Computed values

1. GeNiPt (F-43m, #216): r²SCAN electronic density of states near the Fermi level (within about 0.2 eV) 0.553 states/eV per atom, average vF 5.240 10⁵ m/s
2. AlB2-type B2Ta (P6/mmm, #191), biaxially strained by +2.4% in the (10-10) plane: SCAN electronic density of states near the Fermi level (within about 0.2 eV) 0.346 states/eV per atom, average vF 8.679 10⁵ m/s, strain energy 20.14 meV/atom, mean in-plane normal stress in the tension-positive convention 14.42 GPa
3. HfAuCu4 (F-43m), +2% biaxial strain in the (001) plane, other dimensions held: HSE06 electronic density of states near the Fermi level (within about 0.2 eV) 0.389 states/eV per atom, strain energy 11.41 meV/atom, mean in-plane normal stress in the tension-positive convention 6.253 GPa
4. CoPt7 (Fm-3m, #225): LDA (remark: doubtful) electronic density of states near the Fermi level (within about 0.2 eV) 1.458 states/eV per atom, degree of spin polarisation around EF -31.71 %
5. La6As3P (Cm): PBEsol electronic density of states near the Fermi level (within about 0.2 eV) 0.908 states/eV per atom
6. SrBi2Se6 (P-31m): rMGGAC electronic density of states near the Fermi level (within about 0.2 eV) 0.441 states/eV per atom
7. Ba2LaZrO6 (C2/m), -2.4% uniaxial strain along [010]: HSE06 electronic density of states near the Fermi level (within about 0.2 eV) 0.796 states/eV per atom, strain energy 3.883 meV/atom, tension-positive uniaxial stress -3.207 GPa
8. hcp Ru (P63/mmc, #194): r²SCAN electronic density of states near the Fermi level (within about 0.2 eV) 0.757 states/eV per atom, average vF 7.124 10⁵ m/s, G_VRH 206.1 GPa, E_VRH 514.6 GPa, elastic stiffness constant C11 607.6 GPa, elastic stiffness constant C12 204.1 GPa; vs measured: shear modulus 173 GPa (hcp, 298 K, annealed), Young's modulus 430 GPa, C11 576.3 GPa (hexagonal, single crystal, 293 K, ultrasonic), C12 187.8 GPa (hcp, single crystal, 298 K, adiabatic)
9. L10 IrTa, +1.5% axial strain in the [100] direction: HSE06 electronic density of states near the Fermi level (within about 0.2 eV) 0.613 states/eV per atom, average vF 7.334 10⁵ m/s, strain energy 3.031 meV/atom, tension-positive uniaxial stress 5.058 GPa
10. BaLaHf2O6 (P4/mmm): vdW-DF-cx electronic density of states near the Fermi level (within about 0.2 eV) 0.380 states/eV per atom
11. B1 CdSe, under biaxial strain of +2% in the (001) plane, other dimensions fixed: PBEsol electronic density of states near the Fermi level (within about 0.2 eV) 0.317 states/eV per atom, average vF 4.025 10⁵ m/s, ħω_p (directional average) 2.054 eV, bare in-plane plasma frequency ωp,ab 1.990 eV, intraband plasma energy for polarisation parallel to the c axis 2.175 eV, directionally averaged resistivity–mean free path product 45.26 10⁻¹⁶ Ω m²
12. W2N (P63/mmc): revTPSS electronic density of states near the Fermi level (within about 0.2 eV) 0.631 states/eV per atom
13. N4NbTiZr2 (I4/mmm, #139): LDA electronic density of states near the Fermi level (within about 0.2 eV) 0.433 states/eV per atom
14. CN3Ti2V2 (Imm2, #44): HSE12+SOC (remark: doubtful: the cells may be in different spin or electronic states, so their differences needn't come from the stated change) electronic density of states near the Fermi level (within about 0.2 eV) 0.252 states/eV per atom
15. Nb7Ta2 (C2/m, #12), biaxially strained by -1% in the (100) plane: HSE06 electronic density of states near the Fermi level (within about 0.2 eV) 1.151 states/eV per atom, strain energy 2.139 meV/atom, mean in-plane normal stress in the tension-positive convention -1.669 GPa
16. HfN2Zr3 (Amm2, #38): PBEsol electronic density of states near the Fermi level (within about 0.2 eV) 0.487 states/eV per atom
17. HfPd (Cmcm, #63): WC electronic density of states near the Fermi level (within about 0.2 eV) 0.664 states/eV per atom, average vF 3.049 10⁵ m/s
18. CaRh2Sc (P4/mmm, #123), lattice fixed to that of CaYRh2: LDA (remark: doubtful) electronic density of states near the Fermi level (within about 0.2 eV) 0.436 states/eV per atom, average vF 5.619 10⁵ m/s
19. PtAu3 (P4/mmm): WC electronic density of states near the Fermi level (within about 0.2 eV) 0.424 states/eV per atom, average vF 7.446 10⁵ m/s
20. WRu2Pt (P4/mmm): WC electronic density of states near the Fermi level (within about 0.2 eV) 0.493 states/eV per atom, average vF 5.332 10⁵ m/s
21. full-Heusler HfPd2Sn: r²SCAN electronic density of states near the Fermi level (within about 0.2 eV) 0.373 states/eV per atom, average vF 5.604 10⁵ m/s
22. Cr6PdPtN2 (Fm-3m): r2SCAN+rVV10 electronic density of states near the Fermi level (within about 0.2 eV) 1.294 states/eV per atom
23. Pd4S (P-421c, #114): AM05 electronic density of states near the Fermi level (within about 0.2 eV) 0.529 states/eV per atom
24. CaLa2Mg (P4/mmm, #123): PBEsol electronic density of states near the Fermi level (within about 0.2 eV) 1.037 states/eV per atom, average vF 2.681 10⁵ m/s, G_VRH 15.00 GPa, E_VRH 38.05 GPa, elastic stiffness constant C11 42.30 GPa, elastic stiffness constant C12 23.53 GPa
25. CrV7 (I4/mmm, #139), biaxially strained by +1.5% in the (001) plane: r²SCAN electronic density of states near the Fermi level (within about 0.2 eV) 1.557 states/eV per atom, strain energy 5.105 meV/atom, mean in-plane normal stress in the tension-positive convention 4.047 GPa
26. PdV2 (P4/nmm, #129): vdW-DF-cx electronic density of states near the Fermi level (within about 0.2 eV) 0.884 states/eV per atom
27. InTa2 (I4/mmm, #139): r2SCAN+rVV10 electronic density of states near the Fermi level (within about 0.2 eV) 0.660 states/eV per atom, average vF 4.263 10⁵ m/s
28. InLa2Si (Fm-3m, #225): rMS-RPBEl electronic density of states near the Fermi level (within about 0.2 eV) 0.842 states/eV per atom, average vF 3.985 10⁵ m/s
29. NbAsP (P4/nmm), on the lattice of HfAsP: HSE06 electronic density of states near the Fermi level (within about 0.2 eV) 0.337 states/eV per atom
30. Si2CGe (P63mc), -1.5% biaxial strain in the (0001) plane: PBEsol electronic density of states near the Fermi level (within about 0.2 eV) 0.246 states/eV per atom, strain energy 4.306 meV/atom, mean in-plane normal stress in the tension-positive convention -2.384 GPa
31. Mg2ScY3 (P4/mmm, #123), +1.5% axial strain in the [100] direction: r²SCAN electronic density of states near the Fermi level (within about 0.2 eV) 1.419 states/eV per atom, strain energy 0.830 meV/atom, tension-positive uniaxial stress 0.482 GPa
32. Hf3Ni2Ta (Fmm2, #42): r²SCAN electronic density of states near the Fermi level (within about 0.2 eV) 0.812 states/eV per atom, ħω_p (directional average) 2.729 eV, directionally averaged resistivity–mean free path product 18.59 10⁻¹⁶ Ω m²